Calculated properties

MoOCl4 + SiH4 → MoH(SiH3O)Cl4 (addition, gas phase)
functional: ωB97M-V on a saddle from the learned potential OrbMol-v2
remark: not checked against measurements; DFT didn't confirm this saddle
electronic energy change from the separated reactants to the transition structure on the singlet potential energy surface: 113.8 kJ mol⁻¹

clean (11-20) surface of AlN, neutral P atom on N's site, 1.07 nm² cell
functional: RPBE//r2SCAN+rVV10
remark: r2SCAN+rVV10 missed its lab check
segregation energy from the fifth atomic layer to the top atomic layer (negative if favourable): -3.34 eV
segregation energy from the fifth atomic layer to the second atomic layer (negative if favourable): -0.49 eV
segregation energy from the fifth atomic layer to the third atomic layer (negative if favourable): -0.34 eV
segregation energy from the fifth atomic layer to the fourth atomic layer (negative if favourable): -0.04 eV

wurtzite-phase ZnO(0001) ALD starting surface with 5.6 bridging hydroxyls (OH) per nm², reaction OH* + aniline → NHPh* + H2O (surface group's replacement), 1.08 nm² cell
functional: r2SCAN+rVV10
remark: not checked against measurements; the polar slab has an unscreened field
energy of reaction from isolated reactants to isolated products, at the best site identified: -0.15 eV

third intermediate in the aqueous cleavage of the V-O bond of VO(OH)2-OVO(OH)2 (a cluster model of V2O5) by H2O2 (keeping its O-O bond), 3 further explicit waters, etchant at 1 mol/L, a path on which the metal first binds the new group; at this point: with the bond whole and a new group other than water on the metal
functional: ωB97M-V/SMD//B3LYP-D4
Wiberg index of the scissile V–O bond to the leaving group: 0.65
IAO charge on the central V atom: 1.44 e
net atomic charge of the leaving O from IAO population analysis: -0.77 e

Ru(0001) (clean surface), F atom (bonded to Ta; F-Ta 1.88 Å) of intact adsorbed TaF5, coverage 0.99 per nm²
functional: r2SCAN on r2SCAN+rVV10 geometries
Bader charge on F in the ground state: -0.61 e

the aqueous equilibrium C6H6N3⁺ ⇌ C6H5N3 + H⁺, ligand, in any protonation state: benzotriazole
functional: r2SCAN-D4/SMD//B3LYP-D4 with 12 explicit outer waters
remark: the method's mean absolute error on like measurements is 2.0 log units
−log₁₀ Ka (T = 25 °C): -0.4

β-phase Si3N4 (0001) surface functionalized with OH at 6.0 groups/nm² and NH at 6.0 groups/nm², etch step (*N)2(*NH)SiF + HCl(g) → (*N)(*NH)SiClF + *NH (HCl breaking the Si-N back bond (to *N)), 1.50 nm² cell
functional: HSE06-D3(BJ)//r2SCAN+rVV10 with a ωB97M-V cluster correction
remark: not checked against measurements; the surface is metastable, as it has a lower form
reactant adsorption energy (negative if bound): -0.27 eV
energy of reaction (infinitely separated reactants to product): 1.20 eV

chlorine-terminated m-HfO2(-111) with a Cl surface density of 9.2 nm⁻², top Hf atom (originally bonded to 4 O and 3 Cl) carrying 1 H (the surface has 1 Cl fewer), 1.31 nm² cell
functional: r2SCAN+rVV10
remark: includes the strain of a crowded layer
Bader charge of the Hf atom: 2.63 e
Hf atom outward displacement: -0.04 Å
shortest Hf-surface bond distance, d_min: 2.06 Å
number of surface atoms still bonded to the Hf atom: 7